Computed values

Crystal & Case & Method & Remark & Result \\
\hline
Hf2Si2O5N2 in non-crystalline form & reaction Hf-O + HBr → Hf-Br + H-O of one molecule with one Hf-O bond, at one 2.05 Å bond picked for a low transition state, with the attacked Hf bonded to 4 O and 1 N, and the leaving O to 1 Si and 1 Hf at an angle of 139° to the bond, in the product & r2SCAN+rVV10 & a learned potential made the glass; other bonds change too; the molecule splits at another bond first; the attacked bond doesn't fully break & distance from the attacked Hf to the leaving O 2.32 Å; distance from the attacked Hf to the molecule's Br 3.20 Å; distance from the molecule's Br to the transferred H 3.26 Å; distance from the leaving O to the transferred H 0.98 Å \\
InGaAs2 & recoiling In atom, CuAu-ordered zinc blende structure, bonded to 4 As, 144-atom cell at 0 K, kicked about 3° off [100], 56° from pointing at a bonded neighbour, on a line that passes 1.9 Å from the As atom 4.5 Å ahead, one trajectory after a recoil of 18.8 eV & HSE06 on r2SCAN geometries & not checked against measurements & potential energy over the perfect crystal's (at the trajectory's highest frame) 14.48 eV \\